First-principles data

With ωB97M-V//ωB97X-D3(BJ), we obtain for gaseous SiH2FI (name: fluoroiodosilane) a ΔE for cation relaxation from the neutral equilibrium structure of -0.28 eV.

With ωB97M-V//ωB97X-D3(BJ), we obtain for gaseous Te(SMe)2 (name: bis(methanethiolato)tellurium) a ΔE for cation relaxation from the neutral equilibrium structure of -0.36 eV.

Calculations on gaseous Ti(OMe)2 (name: dimethoxotitanium) with ωB97M-V//ωB97X-D3(BJ) yield a ΔE for cation relaxation from the neutral equilibrium structure of -0.20 eV and an anion energy change on optimisation from the neutral molecule's geometry of -0.04 eV.

Calculations on gaseous SiH(NSi2H6) (name: (disilylamido)hydridosilicon) with ωB97M-V//ωB97X-D3(BJ) yield a ΔE for cation relaxation from the neutral equilibrium structure of -0.60 eV and an anion energy change on optimisation from the neutral molecule's geometry of -0.25 eV.

With ωB97M-V//ωB97X-D3(BJ), we obtain for gaseous ZnCl(OH) (name: chloro(hydroxo)zinc) a ΔE for cation relaxation from the neutral equilibrium structure of -0.19 eV.

With ωB97M-V//ωB97X-D3(BJ), we obtain for gaseous GeCl(NMe2)2 (name: chlorobis(dimethylamido)germanium) (remark: spin-contaminated) a ΔE for cation relaxation from the neutral equilibrium structure of -1.33 eV.

With ωB97M-V//ωB97X-D3(BJ), we obtain for gaseous VF4 (name: vanadium tetrafluoride) (remark: a structure keeps a stray imaginary mode) a ΔE for cation relaxation from the neutral equilibrium structure of -0.53 eV and an anion energy change on optimisation from the neutral molecule's geometry of -0.88 eV.

With ωB97M-V//ωB97X-D3(BJ), we obtain for gaseous Au(CNMe) (name: (methyl isocyanide)gold) a ΔE for cation relaxation from the neutral equilibrium structure of -0.08 eV.

Calculations on gaseous Rh(PF3) (name: (trifluorophosphine)rhodium) with ωB97M-V//ωB97X-D3(BJ) yield a ΔE for cation relaxation from the neutral equilibrium structure of -0.40 eV and an anion energy change on optimisation from the neutral molecule's geometry of -0.28 eV.

With ωB97M-V//ωB97X-D3(BJ), we obtain for gaseous HfEtCl (name: chloro(ethyl)hafnium) (remark: the spin-orbit correction may lower a closed shell slightly too much) a ΔE for cation relaxation from the neutral equilibrium structure to a rearranged structure of -0.55 eV and an anion energy change on optimisation from the neutral molecule's geometry of -0.08 eV.

With ωB97M-V//ωB97X-D3(BJ), we obtain for gaseous HfCl(OMe)2 (name: chlorodimethoxohafnium) a ΔE for cation relaxation from the neutral equilibrium structure of -0.27 eV and an anion energy change on optimisation from the neutral molecule's geometry of -0.02 eV.

Calculations on gaseous CHF2CF2 (name: 1,1,2,2-tetrafluoroethyl radical) with ωB97M-V//ωB97X-D3(BJ) yield a ΔE for cation relaxation from the neutral equilibrium structure of -1.39 eV and an anion energy change on optimisation from the neutral molecule's geometry of -1.06 eV.